Simulation summary

Q: What does WC give for CaMgSn (space group No. 62)?
A: The density of states within about 0.4 eV of the Fermi energy is 0.194 states/eV per atom.

Q: What does DFT (PBEsol) give for Sn4Pb3GeSe2Te6 (space group No. 6)?
A: The average distance from Ge to its 6 nearest neighbors is 2.966 angstrom and the average distance from Pb to its 6 nearest neighbors is 3.182 angstrom.

Q: What does r2SCAN meta-GGA give for a (001) slab of RbIF (space group No. 139) (film thickness 10.3 Å)?
A: The surface formation energy is 1.04 J/m2.

Q: What does PBEsol+D3 give for the (11-20) surface of Cd2ZnSe3 (space group P3m1) (6.3 Å film) (remark: doubtful: it includes the strain energy of another functional's geometry)?
A: The surface formation energy is 0.52 J/m2.

Q: What does r2SCAN+D3(BJ)-ATM give for AlZrTaO6 (space group No. 102)?
A: The computed width of the largest electronic gap close to EF is 3.335 eV and the computed HOMO-LUMO energy gap ΔEHL is 3.335 eV.

Task: estimate the HSE06 hybrid DFT result for Y2Sc2GeBiTe2 (space group No. 10).
Answer: average volume per atom 27.0 Å^3/atom

Task: estimate the r2SCAN+SOC result for a (100) slab of CaTi2Ir2 (space group No. 139) (film thickness 4.2 Å).
Answer: density of states within about 0.2 eV of the Fermi energy 0.866 states/eV per atom

Task: estimate the HSE12s result for the (100) surface of Y2HfGa2 (space group P4/mbm) (7.3 Å film).
Answer: work function 2.98 eV

Task: estimate the r2SCAN meta-GGA result for La2Rh3Ge (space group No. 166).
Answer: a 5.728 angstrom and unit-cell edge length c 12.02 angstrom

Task: estimate the PET-OMat-S (machine-learned potential) result for Sr5Zn2 (space group No. 15).
Answer: Hill-averaged shear modulus GH 5.88 GPa, Hill-averaged Young's modulus 15.73 GPa, polycrystalline Poisson's ratio ν (Hill average) 0.336, polycrystalline longitudinal elastic wave velocity vl 2.720 km s⁻¹, transverse sound velocity vt of the polycrystalline aggregate 1.350 km s⁻¹ and Debye temperature (elastic) 130.0 K

Q: What does PBEsol+DMFT give for SrNi3O4 (space group No. 223)?
A: The long-time d-shell moment in the paramagnet (maximum over sites) is 1.825 Bohr magnetons and the maximum short-time (τ = 0) d-shell moment is 1.877 Bohr magnetons.

Q: What does HSE06 hybrid DFT give for the (010) surface of AgAuS2 (space group C2/m) (5.4 Å film) (remark: doubtful: it includes the strain energy of another functional's geometry)?
A: The surface formation energy is 1.10 J/m2.

Task: estimate the OFR2 result for Ag3In2Sn2 (space group No. 12).
Answer: computed E_gap 0.00 eV

Task: estimate the MACE-MPA-0 (machine-learned potential) result for a (110) slab of calcium pyrovanadate (Ca2V2O7) (space group No. 12) (film thickness 5.6 Å).
Answer: surface formation energy 0.57 J/m2

Q: What does DFT (PBEsol) give for a (001) slab of SrNi4P2 (film thickness ~9 Å, plane indexed on the ordered lattice)?
A: The density of states within about 0.2 eV of the Fermi energy is 0.890 states/eV per atom.

Q: What does DFT (PBEsol) give for Zr3FeCu (space group No. 12)?
A: The density of states within about 0.2 eV of the Fermi energy is 0.969 states/eV per atom.

Q: What does HSE06 hybrid DFT give for the point defect Ge(Si) (next to 1 Ir, 1 Si and 7 Y) in Y2IrSi2 (space group No. 12) (1 of 12 replaced) (remark: doubtful: it includes the strain energy of another functional's geometry)?
A: The substitution energy is -0.10 eV.

Task: estimate the r2SCAN+SOC result for a (10-10) slab of 2H delafossite silver aluminate (film thickness 12.5 Å) (remark: doubtful: it includes the strain energy of another functional's geometry).
Answer: surface formation energy 1.05 J/m2

Q: What does r2SCAN meta-GGA give for the point defect W(Zr) in Zr2Ir6B (space group No. 123) (1 of 8 replaced)?
A: The density of states within about 0.4 eV of the Fermi energy is 0.385 states/eV per atom.

Task: estimate the r2SCAN meta-GGA result for the point defect Bi(Fe) in Ba2FeWO6 double perovskite (space group No. 225) (1 of 4 replaced) (remark: doubtful: the run may have ended in a false, metastable or unconverged electronic or spin state).
Answer: substitution energy 3.28 eV

Q: What does SevenNet-l3i5 (machine-learned potential) give for Zn2Cd2SSeTe2 (space group No. 38)?
A: The ΔHf is -0.55 eV/atom.

Q: What does DFT-LDA give for LiBaAlF6 (space group No. 149)?
A: The CBM effective mass is 0.58 m_0.

Task: estimate the DFT (PBEsol) result for Cs3RbNa2As2 (space group No. 156).
Answer: ΔHf -0.34 eV/atom

Q: What does DFT (PBEsol) give for MnFe2Co2 (space group C2/m) (remark: doubtful)?
A: The average volume per atom is 10.3 Å^3/atom.